When the gas-phase dissociative ionization e⁻ + Ir(hfac)(C2H4) → Ir(hfac)⁺ + C2H4 + 2 e⁻ (hfac: hexafluoroacetylacetonato) is calculated with B2GP-PLYP-D3(BJ)//ωB97X-D3(BJ) (remark: not checked against measurements), the thermochemical threshold energy at 0 K is 10.63 eV. When one Cr atom on free-standing monolayer 1H-WS2 with two S vacancies, one in each face and as close as they can be (at the transition state for passing through) is calculated with r2SCAN+rVV10 (remark: the spin state depends on the k-mesh), the Hirshfeld moment of Cr is 0.08 μB and the net spin moment is 0 μB. When gaseous Mo(iPr-amd)(C5Me5)(NtBu) (from the crystal with space group P212121, 4 formula units per primitive cell) is calculated with rev-vdW-DF2, the dipole moment is 2.00 D, the mean Mo-N bond length is 2.027 Å and the mean Mo-C bond length is 2.360 Å. When HfI4 adsorbed on an amorphous SiO2 surface carrying 4.1 F per nm² (coverage 0.69 per nm², intact) is calculated with r2SCAN+rVV10 (remark: one small patch, and a learned potential made the glass; the surface is metastable, as it has a lower form), the net Bader charge on the adsorbate is 0.08 e and the vacuum level shift on adsorption is -0.05 eV. We ran PBEsol ΔSCF on HSE06 geometries on an As atom (bonded to 1 Ga at 2.48 Å and 3 In at 2.62 to 2.63 Å; 0.8 Å into the In0.5Ga0.5As from the interface) in a stack of coherent epitaxial film of In0.5Ga0.5As on the (001) surface of InP (remark: atoms' shifts narrowly missed their lab check; one small model of the interface; the alloy is an ordered stand-in) and found that its core-level As 3d binding-energy shift (relative to the mean line inside the In0.5Ga0.5As) is -0.04 eV, its initial-state part of the As 3d shift (relative to the mean line inside the In0.5Ga0.5As) is -0.05 eV and its final-state (screening) part of the As 3d shift (relative to the mean line inside the In0.5Ga0.5As) is 0.01 eV. We ran harmonic transition-state theory on r2SCAN+rVV10//rev-vdW-DF2 on the Al(CH3)3Cl + Rh(CO)2 → Al(CH3)2Cl + Rh(CH3)(CO)2 reaction with all species adsorbed on Al/Rh-terminated RhAl(110) (remark: the same calculation in rev-vdW-DF2 missed its lab check on barriers; a pose with a barely broken bond is lower) and found that its log10 of the forward rate constant in s⁻¹ (200 °C, per site at unit coverages) is 4.1, its log10 of the forward rate constant in s⁻¹ (300 °C, per site at unit coverages) is 5.8 and its log10 of the forward rate constant in s⁻¹ (400 °C, per site at unit coverages) is 7.0. We ran ωB97M-V/C-PCM//B3LYP-D4 on the reaction of aqueous OH⁻ with Si(SiH3)3-Br (a cluster model of Si after halogen etching) that breaks the Si-Br bond (3 further explicit waters, etchant at 1 mol/L, direct path with no adduct) (remark: this method missed its lab check; rough, as its top isn't a saddle) and found that its Gibbs energy barrier at 25 °C (largest rise from the reactants or any minimum reached first) is 41.1 kJ/mol and its log10 of the Eyring rate per bond in s⁻¹ (25 °C, 1 mol/L of etchant) is 5.6. When F in an interstitial position paired with F in an interstitial position in InGaZnO4 [P2/m] (Ga and Zn ordered in rows, charge -1, spin 1/2, about Cs symmetry, nucleus: Zn with 6 O at 2.00 to 2.29 Å, 2.24 Å from the atom with the most spin) is calculated with HSE06 (remark: this charge is never the stable one), the net spin on the atom (in its Voronoi cell) is 0.006 electrons, the net s spin on the atom (in its PAW sphere) is -0.005 electrons, the net p spin on the atom (in its PAW sphere) is -0.004 electrons and the net d spin on the atom (in its PAW sphere) is 0.014 electrons. When a free-standing (100) slab of tetragonal (P42/nmc) HfO2 with 8 cation layers (indexed on a 3.6 × 3.6 × 5.2 Å cell, with 1 × (O replaced by 2 Cl) on each face per 37 Å² cell) is calculated with r2SCAN+rVV10 (remark: not checked against measurements; it may have no barrier to the lower form; only metastable; the k-mesh can miss a band edge), the electron affinity (from the bulk band edge, mean of both faces) is 4.00 eV. When Si [Fd-3m] (under a constant hydrostatic tension of 2 GPa, in shear on (111) along [11-2], other stresses relaxed, stress and strain counted from the hydrostatic state) is calculated with r2SCAN, the volume change (at 42% shear strain) is -6.6 % and the volume change (at 45.5% shear strain) is -7.6 %. We ran r2SCAN on Ni segregant at the coincidence interface between Cu(111) and β-Si3N4(0001) (one solute atom per 0.50 nm², matched at 9:1 surface cells, rotated by 0°, Si3N4 strained by -0.3% and -0.3%) (remark: not checked against measurements; an idealized interface, with no sites tried inside the Si3N4) and found that its segregation energy from a substitutional site in bulk Cu (negative if bound) (most stable site) is -0.31 eV. When a bilayer of α-In2Se3-type In2S3 (fourfold side down) in AbBcA BcCaB stacking (sites lettered from the bottom, anions in capitals) is calculated with rev-vdW-DF2 (remark: not checked against measurements; rough, as the gap is nearly or fully closed; a layer's own planes slip at some shifts, so it may keep its form only by symmetry), the electrostatic potential step (vacuum above minus below) is -2562.0 mV, the interlayer shear mode of rigid layers is 16.1 cm-1 and the interlayer breathing mode of rigid layers is 24.8 cm-1. We ran r2SCAN+rVV10 on the reaction Si-O + H2O → Si-OH + H-O of one molecule with one Si-O bond in fluorosilicate glass (SiOF) with 7% F (modelled as Si36F8O68) (at one 1.62 Å bond picked as typical, with the attacked Si bonded to 4 O, and the leaving O to 2 Si at an angle of 150° to the bond, in the product) (remark: the glass is a bond-switching model) and found that its Bader charge of the attacked Si is 3.27 e, its Bader charge of the leaving O is -1.49 e, its Bader charge of the molecule's O is -1.46 e and its Bader charge of the transferred H is 0.68 e. When a vacancy of Si in ZrSiO4 [I41/amd] (charge -3, spin 1/2, about Cs symmetry, nucleus: Zr with 8 O at 1.91 to 2.37 Å, 4.52 Å from the atom with the most spin) is calculated with r2SCAN on HSE06 geometries (remark: this charge is never the stable one; the isotropic part lacks core polarization; in a test radical the isotropic part was over 25% off the all-electron value), the axial ⁹¹Zr hyperfine coupling b (A∥ = a + 2b) is -0.76 MHz. We ran r2SCAN on Cr_Ir at the (111) intrinsic stacking fault in Ir [Fm-3m] (remark: this method missed its lab check) and found that its change in the fault energy per 1% of sites (estimated for a dilute random solution) is -13.2 mJ/m². When trisilylamine adsorbed on bare InP(110) (coverage 0.68 per nm², intact) is calculated with RPBE-D3//r2SCAN+rVV10 (remark: the same calculation in r2SCAN+rVV10 missed its lab check), the adsorption energy (negative if bound) is -0.63 eV.